Relaxed structures from a DFT study of the reaction N-H* + Ta(OEt)5 → N-Ta(OEt)4* + EtOH (first ligand exchange) on β-Si3N4(0001) with 6.0 NH2 and 6.0 NH per nm²

They can include metastable forms, forms that only their symmetry keeps from distorting, and reference structures, such as a clean host or a free molecule. Many lattices were held, and may come from another functional. Learned potentials proposed many of the starting structures, and made any amorphous part.

A slab (10 C, 70 H, 69 N, 5 O, 45 Si and 1 Ta atoms), relaxed in r2SCAN+rVV10 with the first 60 atoms held:
200
Lattice="13.1581 0 0 -6.5791 11.3953 0 0 0 27.5" pbc="T T F"
H 10.907 0.976 6
H 6.859 1.361 6
H 1.971 1.461 6
H 4.328 4.775 6
H 0.28 5.159 6
H 8.55 5.26 6
H -2.251 8.573 6
H 6.859 8.958 6
H 1.971 9.058 6
H 4.546 1.866 6.36
H -0.657 2.727 6.36
H 9.269 3.005 6.359
H -2.033 5.664 6.36
H 5.922 6.525 6.36
H 2.689 6.803 6.359
H 4.546 9.463 6.36
H -0.657 10.323 6.36
H -3.89 10.602 6.359
N 8.772 0 7.197
Si 10.487 0.212 7.197
Si 7.731 1.379 7.197
Si 1.52 2.207 7.197
N -0.203 2.392 7.197
N 4.609 2.426 7.197
N 8.752 2.779 7.197
N 2.193 3.798 7.197
Si 3.908 4.011 7.197
Si 1.152 5.177 7.197
Si 8.099 6.006 7.197
N -1.97 6.225 7.197
N 6.376 6.191 7.197
N 2.173 6.577 7.197
N -4.386 7.597 7.197
Si -2.672 7.809 7.197
Si 7.731 8.975 7.197
Si 1.52 9.804 7.197
N -0.203 9.989 7.197
N 4.609 10.023 7.197
N -4.406 10.375 7.197
N 4.386 0 8.649
N 10.985 1.02 8.649
N 1.97 1.372 8.649
N 6.783 1.406 8.649
Si 5.059 1.591 8.649
Si -1.152 2.42 8.649
Si 9.251 3.586 8.649
N -2.193 3.799 8.649
N 4.406 4.818 8.649
N 0.203 5.205 8.649
N 8.549 5.171 8.649
Si -1.52 5.389 8.649
Si 5.427 6.218 8.649
Si 2.672 7.384 8.649
N 4.386 7.597 8.649
N -2.173 8.617 8.649
N 1.97 8.969 8.649
N 6.782 9.003 8.649
Si 5.059 9.188 8.649
Si -1.152 10.017 8.649
Si -3.908 11.183 8.649
N 8.771 -0.001 10.121
Si 10.49 0.204 10.1
Si 7.739 1.392 10.1
Si 1.505 2.208 10.102
N -0.219 2.39 10.096
N 4.617 2.412 10.096
N 8.762 2.792 10.093
N 2.192 3.798 10.13
Si 3.913 3.996 10.1
Si 1.159 5.188 10.1
Si 8.087 6.006 10.1
N -1.96 6.212 10.094
N 6.361 6.188 10.094
N 2.181 6.591 10.095
N -4.385 7.596 10.126
Si -2.665 7.797 10.101
Si 7.74 8.985 10.099
Si 1.505 9.806 10.097
N -0.22 9.986 10.098
N 4.613 10.009 10.1
N -4.4 10.39 10.095
N 10.978 1.012 11.551
N 1.953 1.379 11.556
N 6.799 1.422 11.551
Si 5.082 1.587 11.558
Si -1.163 2.407 11.559
Si 9.251 3.602 11.554
N -2.189 3.801 11.648
N 4.407 4.798 11.554
N 0.217 5.22 11.554
N 8.532 5.174 11.553
Si -1.502 5.388 11.556
Si 5.416 6.198 11.552
Si 2.668 7.398 11.554
N 4.388 7.59 11.65
N -2.176 8.6 11.556
N 1.955 8.975 11.554
N 6.797 9.003 11.554
Si 5.078 9.176 11.552
Si -1.169 10.003 11.56
Si -3.911 11.203 11.554
N 4.387 0.001 11.651
N -0.159 2.41 12.944
N 4.577 2.455 12.94
N 8.756 2.733 12.935
N 6.421 6.205 12.936
N -2.011 6.256 12.938
N 2.179 6.524 12.943
N -0.171 9.996 12.948
N 4.578 10.058 12.926
N -4.409 10.331 12.937
Si 10.481 0.229 13.019
Si 7.725 1.374 13.019
Si 1.538 2.207 13.022
Si 3.901 4.018 13.016
Si 1.144 5.156 13.015
Si 8.118 6 13.018
Si -2.682 7.825 13.023
Si 7.737 8.96 13.008
Si 1.517 9.842 12.989
N 8.777 0.005 13.137
N 2.196 3.798 13.176
N 8.766 7.59 13.167
H 4.183 1.822 13.637
H 9.504 2.695 13.629
H -0.501 3.082 13.634
H -2.418 5.62 13.626
H 2.952 6.433 13.608
H 6.045 6.835 13.641
H -3.644 10.267 13.612
H -0.517 10.64 13.661
H 4.772 9.56 13.786
N 6.763 1.28 14.428
N 2.111 1.384 14.43
N 4.333 4.929 14.422
N 0.141 5.094 14.417
N 8.674 5.178 14.429
H 1.55 8.001 14.355
N -2.303 8.724 14.437
N 6.761 8.942 14.45
N 10.904 1.078 14.451
H -0.513 5.86 14.517
H 2.933 8.809 14.488
N 1.923 8.95 14.472
H 1.821 0.425 14.563
H 11.876 1.294 14.621
H 6.114 2.023 14.638
H 8.357 4.232 14.592
H 5.319 5.078 14.593
H -1.356 8.934 14.729
H 6.421 9.835 14.788
H 7.26 0.942 15.248
H -2.854 8.454 15.242
H 7.205 8.452 15.217
H 10.431 0.722 15.275
H 2.036 1.919 15.286
H 3.855 4.641 15.267
H 0.666 4.974 15.275
H 8.698 5.722 15.28
H 4.544 7.766 15.539
H -1.754 11.185 15.694
H 9.247 2.538 16.195
O -0.291 9.875 16.28
H -1.318 6.566 16.395
C 4.231 7.872 16.593
C -1.207 10.898 16.602
Ta 1.555 9.441 16.718
O 1.96 11.355 16.655
H 3.602 6.997 16.825
O 1.153 7.537 16.818
O 3.486 9.051 16.753
H 5.923 0.389 16.951
C 8.899 2.288 17.201
H 7.823 2.48 17.253
H 6.087 7.003 17.279
H 6.061 8.783 17.283
H -2.768 9.588 17.329
H 0.817 5.598 17.37
C -1.037 6.705 17.443
H 10.285 0.652 17.493
C 9.198 0.839 17.535
C 5.466 7.885 17.474
C 0.468 6.613 17.618
C -2.174 10.439 17.676
H -1.391 7.688 17.758
H 9.402 2.952 17.911
H -2.863 11.25 17.934
H -1.537 5.937 18.041
H 5.19 7.884 18.531
H 8.878 0.607 18.561
O 1.433 9.551 18.636
H -1.633 10.14 18.577
H 0.721 6.783 18.675
H 2.627 7.964 19.199
H 3.967 10.063 19.349
C 2.191 8.881 19.623
C 3.296 9.769 20.159
H 1.514 8.583 20.434
H 2.879 10.671 20.614
H 3.877 9.236 20.919

A slab (10 C, 70 H, 69 N, 5 O, 45 Si and 1 Ta atoms), relaxed in r2SCAN+rVV10 with the first 60 atoms held:
200
Lattice="13.1581 0 0 -6.5791 11.3953 0 0 0 27.5" pbc="T T F"
H 10.907 0.976 6
H 6.859 1.361 6
H 1.971 1.461 6
H 4.328 4.775 6
H 0.28 5.159 6
H 8.55 5.26 6
H -2.251 8.573 6
H 6.859 8.958 6
H 1.971 9.058 6
H 4.546 1.866 6.36
H -0.657 2.727 6.36
H 9.269 3.005 6.359
H -2.033 5.664 6.36
H 5.922 6.525 6.36
H 2.689 6.803 6.359
H 4.546 9.463 6.36
H -0.657 10.323 6.36
H -3.89 10.602 6.359
N 8.772 0 7.197
Si 10.487 0.212 7.197
Si 7.731 1.379 7.197
Si 1.52 2.207 7.197
N -0.203 2.392 7.197
N 4.609 2.426 7.197
N 8.752 2.779 7.197
N 2.193 3.798 7.197
Si 3.908 4.011 7.197
Si 1.152 5.177 7.197
Si 8.099 6.006 7.197
N -1.97 6.225 7.197
N 6.376 6.191 7.197
N 2.173 6.577 7.197
N -4.386 7.597 7.197
Si -2.672 7.809 7.197
Si 7.731 8.975 7.197
Si 1.52 9.804 7.197
N -0.203 9.989 7.197
N 4.609 10.023 7.197
N -4.406 10.375 7.197
N 4.386 0 8.649
N 10.985 1.02 8.649
N 1.97 1.372 8.649
N 6.783 1.406 8.649
Si 5.059 1.591 8.649
Si -1.152 2.42 8.649
Si 9.251 3.586 8.649
N -2.193 3.799 8.649
N 4.406 4.818 8.649
N 0.203 5.205 8.649
N 8.549 5.171 8.649
Si -1.52 5.389 8.649
Si 5.427 6.218 8.649
Si 2.672 7.384 8.649
N 4.386 7.597 8.649
N -2.173 8.617 8.649
N 1.97 8.969 8.649
N 6.782 9.003 8.649
Si 5.059 9.188 8.649
Si -1.152 10.017 8.649
Si -3.908 11.183 8.649
Si 10.491 0.202 10.098
Si 7.739 1.389 10.102
Si 1.506 2.207 10.103
N -0.217 2.395 10.093
N 4.615 2.411 10.096
N 8.758 2.794 10.095
N 2.193 3.797 10.133
Si 3.914 3.996 10.101
Si 1.159 5.187 10.099
Si 8.086 6.006 10.103
N -1.963 6.213 10.094
N 6.361 6.19 10.094
N 2.184 6.586 10.09
N -4.387 7.598 10.136
Si -2.665 7.799 10.105
Si 7.739 8.989 10.099
Si 1.505 9.803 10.102
N -0.221 9.986 10.097
N 4.617 10.011 10.091
N -4.399 10.39 10.096
N 2.193 11.394 10.123
N 10.996 1.006 11.546
Si 2.668 7.398 11.546
Si 5.069 9.184 11.549
N 1.952 1.375 11.559
N 6.795 1.419 11.552
Si 5.08 1.586 11.559
Si -1.161 2.412 11.555
Si 9.242 3.601 11.561
N 10.962 3.799 11.648
N 4.413 4.798 11.555
N 0.214 5.22 11.552
N 8.53 5.178 11.561
Si -1.508 5.386 11.555
Si 5.415 6.204 11.552
N 4.387 7.595 11.648
N -2.175 8.602 11.561
N 1.952 8.967 11.551
N 6.79 9.02 11.555
Si -1.158 10.003 11.564
Si -3.908 11.199 11.558
N -2.191 11.394 11.652
N -0.157 2.424 12.938
N 4.579 2.454 12.944
N 8.742 2.729 12.943
N 6.424 6.226 12.933
N -2.026 6.253 12.934
N 2.201 6.5 12.93
N -0.154 10.001 12.943
N 4.552 10.048 12.93
N -4.403 10.321 12.942
Si 10.47 0.234 13.003
Si 7.719 1.357 13.019
Si 1.537 2.208 13.022
Si 3.903 4.018 13.018
Si 1.142 5.154 13.012
Si 8.118 6.009 13.025
Si -2.68 7.828 13.029
Si 7.722 8.96 13.007
Si 1.543 9.809 13.023
N 8.773 0.002 13.136
N 2.197 3.796 13.184
N 8.765 7.602 13.2
H 4.184 1.821 13.64
H 9.501 2.672 13.625
H -0.498 3.098 13.626
H -2.413 5.618 13.632
H 2.987 6.39 13.576
H 6.054 6.86 13.637
H 4.053 9.423 13.564
H -3.635 10.258 13.613
H -0.506 10.645 13.652
H 1.975 7.927 14.156
N 10.9 1.117 14.419
N 6.75 1.246 14.44
N 2.099 1.377 14.43
N 4.347 4.937 14.418
N 0.131 5.099 14.412
N 8.66 5.177 14.437
N -2.247 8.715 14.448
N 2.071 8.925 14.398
N 6.699 8.987 14.441
H 1.802 0.417 14.55
H -0.492 5.891 14.517
H 6.174 9.861 14.468
H 11.877 1.327 14.57
H 8.363 4.219 14.567
H 5.336 5.077 14.578
H -1.266 8.873 14.65
H 6.119 2 14.67
H 10.461 0.71 15.236
H 7.262 0.906 15.247
H 2.012 1.905 15.289
H 3.865 4.672 15.267
H 0.68 4.991 15.256
H 8.62 5.709 15.296
H -2.715 8.377 15.281
H 7.289 8.929 15.267
H 4.752 8.708 15.394
O 4.272 8.723 16.242
H 9.147 2.264 16.356
Ta 1.98 9.075 16.399
O 1.868 7.138 16.487
O 0.104 9.401 16.521
H -1.455 10.712 16.501
O 2.424 10.965 16.501
H 5.753 7.354 16.661
H 2.013 5.151 16.927
H -0.39 5.857 17.164
C 5.05 7.99 17.209
C -0.679 10.36 17.195
H 10.638 0.49 17.335
C 8.951 1.835 17.343
C 1.743 6.105 17.414
C 9.544 0.444 17.462
H 7.869 1.807 17.5
H -0.055 11.225 17.463
H 6.459 9.58 17.598
H 4.356 7.343 17.749
C 0.332 6.021 17.969
H 9.388 2.496 18.097
C 5.762 8.939 18.145
H 2.459 6.241 18.24
H -1.929 8.899 18.175
O 2.376 9.045 18.329
C -1.305 9.758 18.438
H 9.356 0.026 18.46
H 0.068 6.957 18.468
H 0.246 5.2 18.689
H 5.034 9.577 18.65
H 6.326 8.382 18.899
H -1.928 10.496 18.952
H -0.527 9.419 19.129
C 2.512 8.555 19.625
H 3.436 7.959 19.718
H 1.678 7.876 19.864
H 3.406 10.335 20.474
C 2.544 9.684 20.643
H 1.638 10.291 20.566
H 2.609 9.284 21.66

A slab (10 C, 70 H, 69 N, 5 O, 45 Si and 1 Ta atoms), relaxed in r2SCAN+rVV10 with the first 60 atoms held:
200
Lattice="13.1581 0 0 -6.5791 11.3953 0 0 0 27.5" pbc="T T F"
H 10.907 0.976 6
H 6.859 1.361 6
H 1.971 1.461 6
H 4.328 4.775 6
H 0.28 5.159 6
H 8.55 5.26 6
H -2.251 8.573 6
H 6.859 8.958 6
H 1.971 9.058 6
H 4.546 1.866 6.36
H -0.657 2.727 6.36
H 9.269 3.005 6.359
H -2.033 5.664 6.36
H 5.922 6.525 6.36
H 2.689 6.803 6.359
H 4.546 9.463 6.36
H -0.657 10.323 6.36
H -3.89 10.602 6.359
N 8.772 0 7.197
Si 10.487 0.212 7.197
Si 7.731 1.379 7.197
Si 1.52 2.207 7.197
N -0.203 2.392 7.197
N 4.609 2.426 7.197
N 8.752 2.779 7.197
N 2.193 3.798 7.197
Si 3.908 4.011 7.197
Si 1.152 5.177 7.197
Si 8.099 6.006 7.197
N -1.97 6.225 7.197
N 6.376 6.191 7.197
N 2.173 6.577 7.197
N -4.386 7.597 7.197
Si -2.672 7.809 7.197
Si 7.731 8.975 7.197
Si 1.52 9.804 7.197
N -0.203 9.989 7.197
N 4.609 10.023 7.197
N -4.406 10.375 7.197
N 4.386 0 8.649
N 10.985 1.02 8.649
N 1.97 1.372 8.649
N 6.783 1.406 8.649
Si 5.059 1.591 8.649
Si -1.152 2.42 8.649
Si 9.251 3.586 8.649
N -2.193 3.799 8.649
N 4.406 4.818 8.649
N 0.203 5.205 8.649
N 8.549 5.171 8.649
Si -1.52 5.389 8.649
Si 5.427 6.218 8.649
Si 2.672 7.384 8.649
N 4.386 7.597 8.649
N -2.173 8.617 8.649
N 1.97 8.969 8.649
N 6.782 9.003 8.649
Si 5.059 9.188 8.649
Si -1.152 10.017 8.649
Si -3.908 11.183 8.649
N 8.773 0 10.124
Si 10.491 0.199 10.1
Si 7.738 1.388 10.101
Si 1.512 2.21 10.101
N -0.218 2.396 10.1
N 4.618 2.412 10.091
N 8.758 2.792 10.094
N 2.194 3.801 10.121
Si 3.916 3.998 10.105
Si 1.161 5.188 10.097
Si 8.08 6.009 10.099
N -1.962 6.21 10.094
N 6.356 6.191 10.096
N 2.178 6.594 10.1
N -4.387 7.597 10.127
Si -2.667 7.797 10.099
Si 7.739 8.989 10.101
Si 1.507 9.806 10.1
N -0.217 9.985 10.093
N 4.62 10.011 10.095
N -4.398 10.391 10.094
N 10.977 1.005 11.558
N 1.969 1.386 11.55
N 6.797 1.415 11.552
Si 5.076 1.581 11.55
Si -1.169 2.407 11.553
Si 9.237 3.605 11.553
N 10.958 3.798 11.648
N 4.408 4.794 11.56
N 0.216 5.212 11.556
N 8.53 5.18 11.552
Si -1.506 5.381 11.55
Si 5.407 6.197 11.56
Si 2.667 7.409 11.559
N -2.164 8.593 11.551
N 1.959 8.984 11.555
N 6.799 9.021 11.556
Si 5.08 9.181 11.554
Si -1.162 10.001 11.553
Si -3.908 11.204 11.554
N -2.189 11.389 11.639
N 4.385 7.597 11.652
N -0.155 2.398 12.927
N 4.57 2.443 12.924
N 8.74 2.731 12.936
N -2.024 6.239 12.943
N 6.418 6.221 12.937
N 2.148 6.552 12.946
N -0.16 10.001 12.935
N 4.568 10.046 12.938
N -4.401 10.332 12.938
Si 10.467 0.213 13.011
Si 7.712 1.365 13.023
Si 1.543 2.203 13.022
Si 3.911 4.011 13.043
Si 1.185 5.158 12.994
Si 8.107 6.016 13.01
Si -2.681 7.827 13.014
Si 7.732 8.968 13.017
Si 1.532 9.806 13.021
N 2.195 3.795 13.15
N 8.766 0.007 13.174
N -4.383 7.6 13.168
H 4.209 1.822 13.647
H -2.524 5.616 13.584
H 6.084 6.903 13.62
H 4.138 9.414 13.615
H -3.655 10.306 13.634
H -0.525 10.641 13.641
H 9.463 2.756 13.652
H 2.802 6.633 13.721
H -0.691 2.449 13.786
H -0.572 5.931 14.226
N 6.726 1.301 14.436
N 8.679 5.19 14.415
N -2.23 8.707 14.428
N 6.739 8.889 14.422
N 2.105 9.009 14.439
N 10.95 1.055 14.459
N 2.066 1.409 14.451
H -0.333 4.364 14.503
N 4.385 4.75 14.493
N 0.173 5.251 14.453
H 1.768 0.46 14.625
H 6.079 2.057 14.619
H 8.3 4.274 14.614
H 5.301 5.161 14.575
H -1.234 8.797 14.59
H 6.045 9.606 14.572
H 1.7 8.122 14.714
H 11.891 0.879 14.79
H 3.705 5.134 15.143
H 10.305 0.91 15.227
H 2.117 9.625 15.244
H 7.184 0.986 15.281
H 1.986 2.002 15.269
H 10.884 3.888 15.324
H 8.714 5.759 15.251
H -2.668 8.33 15.262
H 7.205 8.625 15.279
H 4.418 7.711 15.375
O 2.393 6.178 16.193
H -0.517 10.076 16.233
C -1.982 3.844 16.388
C 4.467 7.416 16.425
H -1.302 2.984 16.505
H 5.111 6.537 16.512
H 3.705 3.074 16.637
O 0.006 7.443 16.621
O 1.095 3.689 16.702
O -1.316 5.027 16.737
Ta 0.567 5.577 16.69
H 9.366 2.767 16.869
C 3.082 7.144 16.973
H 2.494 8.074 16.993
H 4.933 8.235 16.985
C 9.925 3.641 17.222
H 9.271 4.514 17.153
H 1.619 1.807 17.327
H -1.779 8.179 17.314
C -0.3 9.754 17.255
H 0.77 9.886 17.443
C -0.696 8.305 17.473
C 1.783 2.86 17.608
C 3.269 3.166 17.636
H -0.85 10.407 17.94
H 3.439 4.191 17.979
H 3.145 6.792 18.014
H 3.787 2.478 18.314
H 10.175 3.489 18.275
H -0.495 8.015 18.517
H 1.356 2.982 18.614
O 0.851 5.704 18.561
H -0.715 3.667 19.399
H -1.538 5.206 19.669
C 0.604 5.303 19.884
C -0.716 4.573 20.011
H 1.434 4.667 20.222
H 0.608 6.199 20.52
H -0.894 4.292 21.053

A slab (10 C, 70 H, 69 N, 5 O, 45 Si and 1 Ta atoms), relaxed in r2SCAN+rVV10 with the first 60 atoms held:
200
Lattice="13.1581 0 0 -6.5791 11.3953 0 0 0 27.5" pbc="T T F"
H 10.907 0.976 6
H 6.859 1.361 6
H 1.971 1.461 6
H 4.328 4.775 6
H 0.28 5.159 6
H 8.55 5.26 6
H -2.251 8.573 6
H 6.859 8.958 6
H 1.971 9.058 6
H 4.546 1.866 6.36
H -0.657 2.727 6.36
H 9.269 3.005 6.359
H -2.033 5.664 6.36
H 5.922 6.525 6.36
H 2.689 6.803 6.359
H 4.546 9.463 6.36
H -0.657 10.323 6.36
H -3.89 10.602 6.359
N 8.772 0 7.197
Si 10.487 0.212 7.197
Si 7.731 1.379 7.197
Si 1.52 2.207 7.197
N -0.203 2.392 7.197
N 4.609 2.426 7.197
N 8.752 2.779 7.197
N 2.193 3.798 7.197
Si 3.908 4.011 7.197
Si 1.152 5.177 7.197
Si 8.099 6.006 7.197
N -1.97 6.225 7.197
N 6.376 6.191 7.197
N 2.173 6.577 7.197
N -4.386 7.597 7.197
Si -2.672 7.809 7.197
Si 7.731 8.975 7.197
Si 1.52 9.804 7.197
N -0.203 9.989 7.197
N 4.609 10.023 7.197
N -4.406 10.375 7.197
N 4.386 0 8.649
N 10.985 1.02 8.649
N 1.97 1.372 8.649
N 6.783 1.406 8.649
Si 5.059 1.591 8.649
Si -1.152 2.42 8.649
Si 9.251 3.586 8.649
N -2.193 3.799 8.649
N 4.406 4.818 8.649
N 0.203 5.205 8.649
N 8.549 5.171 8.649
Si -1.52 5.389 8.649
Si 5.427 6.218 8.649
Si 2.672 7.384 8.649
N 4.386 7.597 8.649
N -2.173 8.617 8.649
N 1.97 8.969 8.649
N 6.782 9.003 8.649
Si 5.059 9.188 8.649
Si -1.152 10.017 8.649
Si -3.908 11.183 8.649
N 8.77 -0.001 10.123
Si 10.489 0.205 10.101
Si 7.738 1.393 10.105
Si 1.504 2.207 10.101
N -0.219 2.388 10.095
N 4.618 2.409 10.095
N 8.761 2.793 10.09
N 2.193 3.797 10.127
Si 3.914 3.993 10.099
Si 1.161 5.189 10.098
Si 8.086 6.007 10.1
N -1.959 6.214 10.093
N 6.36 6.189 10.094
N 2.182 6.593 10.095
N -4.387 7.597 10.125
Si -2.667 7.796 10.1
Si 7.739 8.985 10.101
Si 1.506 9.806 10.099
N -0.221 9.984 10.1
N 4.613 10.009 10.1
N -4.402 10.39 10.095
Si 9.256 3.605 11.546
N 10.975 1.009 11.552
N 1.949 1.376 11.556
N 6.801 1.423 11.558
Si 5.086 1.583 11.558
Si -1.166 2.405 11.556
N -2.184 3.803 11.637
N 4.408 4.797 11.553
N 0.22 5.224 11.551
N 8.536 5.178 11.551
Si -1.5 5.387 11.552
Si 5.416 6.199 11.553
Si 2.67 7.402 11.554
N 4.388 7.592 11.65
N -2.18 8.598 11.556
N 1.954 8.978 11.561
N 6.797 9.003 11.558
Si 5.077 9.18 11.553
Si -1.173 10.001 11.557
Si -3.913 11.201 11.555
N -2.195 11.394 11.649
N -0.162 2.411 12.941
N 4.559 2.444 12.935
N 8.765 2.737 12.917
N 6.422 6.204 12.935
N -2.01 6.25 12.936
N 2.185 6.522 12.946
N -0.173 9.988 12.943
N 4.573 10.063 12.926
N -4.409 10.326 12.939
Si 10.473 0.237 13.024
Si 7.727 1.391 13.041
Si 1.533 2.208 13.018
Si 3.899 4.013 13.012
Si 1.145 5.155 13.011
Si 8.118 5.993 13.021
Si -2.682 7.818 13.022
Si 7.734 8.955 13.013
Si 1.515 9.844 13.002
N 8.768 0.007 13.157
N 2.193 3.797 13.172
N 8.767 7.586 13.176
H 4.138 1.814 13.619
H 9.483 2.733 13.641
H -0.508 3.079 13.631
H -2.412 5.612 13.623
H 2.97 6.412 13.594
H 6.043 6.823 13.648
H -3.645 10.269 13.616
H -0.563 10.524 13.714
H 4.75 9.552 13.782
H 1.656 7.95 14.278
N 10.901 1.093 14.448
N 2.109 1.384 14.427
N 4.335 4.915 14.421
N 0.145 5.09 14.412
N 8.67 5.17 14.432
N -2.274 8.71 14.437
N 6.854 1.461 14.492
H -0.489 5.866 14.549
N 1.9 8.93 14.478
N 6.753 8.94 14.456
H 1.813 0.426 14.561
H 11.871 1.309 14.625
H 6.038 2.046 14.573
H 8.344 4.229 14.609
H 5.321 5.05 14.599
H 2.917 8.901 14.57
H -1.304 8.855 14.689
H 6.411 9.839 14.777
H 6.876 0.677 15.136
H 7.212 8.472 15.229
H 10.413 0.751 15.267
H 2.044 1.918 15.284
H 3.853 4.624 15.263
H 0.661 4.899 15.262
H 8.697 5.722 15.279
H -2.793 8.424 15.257
H 4.152 7.337 15.521
H -1.951 11.108 15.782
O -0.029 10.451 16.034
H -1.827 6.139 16.123
C 4.02 7.674 16.564
C -1.278 10.811 16.601
H 4.5 8.662 16.651
Ta 1.38 9.266 16.733
O 2.843 10.541 16.667
H 9.388 1.8 16.934
O 2.65 7.771 16.858
O 0.015 7.908 16.951
H 5.867 1.436 17.126
H 0.533 5.933 17.06
H -1.723 9.926 17.082
C -1.626 6.168 17.197
H 5.752 6.555 17.208
H 11.176 0.028 17.254
H 4.211 5.704 17.425
C -0.208 6.629 17.48
C 4.7 6.68 17.485
C 5.436 0.549 17.6
H -1.797 5.166 17.6
C 3.567 11.286 17.62
H -2.342 6.855 17.658
C 9.485 1.234 17.866
H 4.451 0.814 17.999
H 8.486 1.084 18.279
H 6.082 0.257 18.431
H 4.65 7.019 18.523
H 10.074 1.827 18.573
H -0.037 6.642 18.565
O 1.223 9.762 18.581
H 3.621 10.718 18.559
H -0.353 8.721 19.399
C 0.572 9.228 19.709
H 1.802 7.459 19.787
C 1.489 8.272 20.447
H 0.286 10.061 20.366
H 2.387 8.795 20.787
H 0.985 7.845 21.32

A slab (10 C, 70 H, 69 N, 5 O, 45 Si and 1 Ta atoms), relaxed in r2SCAN+rVV10 with the first 60 atoms held:
200
Lattice="13.1581 0 0 -6.5791 11.3953 0 0 0 27.5" pbc="T T F"
H 10.907 0.976 6
H 6.859 1.361 6
H 1.971 1.461 6
H 4.328 4.775 6
H 0.28 5.159 6
H 8.55 5.26 6
H -2.251 8.573 6
H 6.859 8.958 6
H 1.971 9.058 6
H 4.546 1.866 6.36
H -0.657 2.727 6.36
H 9.269 3.005 6.359
H -2.033 5.664 6.36
H 5.922 6.525 6.36
H 2.689 6.803 6.359
H 4.546 9.463 6.36
H -0.657 10.323 6.36
H -3.89 10.602 6.359
N 8.772 0 7.197
Si 10.487 0.212 7.197
Si 7.731 1.379 7.197
Si 1.52 2.207 7.197
N -0.203 2.392 7.197
N 4.609 2.426 7.197
N 8.752 2.779 7.197
N 2.193 3.798 7.197
Si 3.908 4.011 7.197
Si 1.152 5.177 7.197
Si 8.099 6.006 7.197
N -1.97 6.225 7.197
N 6.376 6.191 7.197
N 2.173 6.577 7.197
N -4.386 7.597 7.197
Si -2.672 7.809 7.197
Si 7.731 8.975 7.197
Si 1.52 9.804 7.197
N -0.203 9.989 7.197
N 4.609 10.023 7.197
N -4.406 10.375 7.197
N 4.386 0 8.649
N 10.985 1.02 8.649
N 1.97 1.372 8.649
N 6.783 1.406 8.649
Si 5.059 1.591 8.649
Si -1.152 2.42 8.649
Si 9.251 3.586 8.649
N -2.193 3.799 8.649
N 4.406 4.818 8.649
N 0.203 5.205 8.649
N 8.549 5.171 8.649
Si -1.52 5.389 8.649
Si 5.427 6.218 8.649
Si 2.672 7.384 8.649
N 4.386 7.597 8.649
N -2.173 8.617 8.649
N 1.97 8.969 8.649
N 6.782 9.003 8.649
Si 5.059 9.188 8.649
Si -1.152 10.017 8.649
Si -3.908 11.183 8.649
N 8.77 -0.001 10.122
Si 10.489 0.205 10.101
Si 7.738 1.393 10.104
Si 1.504 2.207 10.101
N -0.22 2.389 10.096
N 4.618 2.409 10.096
N 8.762 2.793 10.091
N 2.193 3.797 10.127
Si 3.914 3.994 10.099
Si 1.161 5.187 10.099
Si 8.087 6.006 10.1
N -1.959 6.214 10.093
N 6.361 6.188 10.094
N 2.182 6.591 10.094
N -4.387 7.596 10.122
Si -2.667 7.797 10.1
Si 7.739 8.985 10.1
Si 1.506 9.806 10.098
N -0.221 9.985 10.1
N 4.613 10.009 10.1
N -4.401 10.39 10.095
Si 9.255 3.605 11.548
N 4.385 0 11.65
N 10.976 1.009 11.553
N 1.949 1.376 11.557
N 6.801 1.422 11.558
Si 5.086 1.584 11.559
Si -1.166 2.406 11.558
N -2.185 3.803 11.64
N 4.408 4.797 11.553
N 0.221 5.222 11.552
N 8.536 5.178 11.551
Si -1.499 5.389 11.553
Si 5.417 6.198 11.553
Si 2.671 7.401 11.551
N 4.39 7.591 11.649
N -2.184 8.601 11.555
N 1.955 8.976 11.558
N 6.798 9.003 11.557
Si 5.078 9.179 11.553
Si -1.174 10 11.556
Si -3.913 11.201 11.554
N -0.163 2.412 12.944
N 4.565 2.447 12.939
N 8.762 2.736 12.919
N 6.423 6.201 12.936
N -2.002 6.257 12.934
N 2.189 6.523 12.944
N -0.175 9.98 12.943
N 4.577 10.062 12.927
N -4.409 10.327 12.938
Si 10.475 0.234 13.025
Si 7.729 1.386 13.037
Si 1.533 2.208 13.019
Si 3.899 4.013 13.013
Si 1.145 5.158 13.014
Si 8.12 5.994 13.021
Si -2.682 7.819 13.021
Si 7.736 8.955 13.012
Si 1.513 9.843 12.995
N 8.769 0.003 13.15
N 2.193 3.797 13.17
N 8.767 7.587 13.171
H 4.142 1.816 13.622
H 9.479 2.733 13.643
H -0.512 3.077 13.635
H -2.369 5.622 13.643
H 2.977 6.406 13.587
H -3.648 10.274 13.618
H 6.043 6.818 13.65
H -0.572 10.508 13.716
H 4.756 9.551 13.783
H 1.701 7.936 14.242
N 2.109 1.384 14.427
N 4.326 4.923 14.419
N 0.154 5.108 14.424
N 8.671 5.173 14.434
N -2.286 8.708 14.445
N 10.895 1.086 14.454
N 6.86 1.425 14.491
N 1.91 8.922 14.465
N 6.759 8.942 14.457
H 1.808 0.429 14.564
H 11.864 1.302 14.634
H 6.039 1.995 14.61
H 8.341 4.234 14.618
H 5.31 5.056 14.613
H -0.422 5.926 14.586
H 2.927 8.932 14.563
H -1.319 8.794 14.734
H 6.413 9.84 14.775
H 6.941 0.655 15.143
H -2.834 8.405 15.242
H 7.219 8.478 15.231
H 10.412 0.725 15.27
H 2.043 1.921 15.283
H 3.824 4.655 15.256
H 0.691 4.911 15.261
H 8.715 5.727 15.278
H 4.241 7.488 15.444
H -1.938 11.097 15.665
O -0.067 10.393 16.106
H -1.707 5.654 16.316
C 4.105 7.771 16.503
C -1.273 10.994 16.535
O 0.052 7.696 16.636
H 4.532 8.781 16.627
O 2.752 10.542 16.65
Ta 1.343 9.167 16.678
H 8.792 1.763 16.779
O 2.739 7.788 16.814
H 5.533 0.617 16.89
H 5.904 6.71 17.053
H 10.823 0.366 17.347
H 0.641 5.83 17.261
H 4.411 5.779 17.274
C -1.521 6.002 17.335
H -2.17 9.19 17.308
C 4.855 6.773 17.365
C -0.128 6.591 17.477
C 9.804 0.047 17.62
H -2.276 6.752 17.589
C -1.973 10.215 17.631
C 8.895 1.257 17.744
H -2.924 10.697 17.878
H -1.646 5.151 18.011
H 7.898 0.944 18.067
H 4.824 7.063 18.418
H 9.294 1.967 18.475
H 0.035 6.903 18.522
O 1.111 9.409 18.538
H -1.357 10.168 18.532
H 3.306 10.933 18.593
H 3.465 8.747 19.71
H 2.354 7.375 19.753
C 1.388 9.298 19.906
C 2.551 8.365 20.173
H 1.599 10.3 20.306
H 0.483 8.934 20.413
H 2.718 8.268 21.25
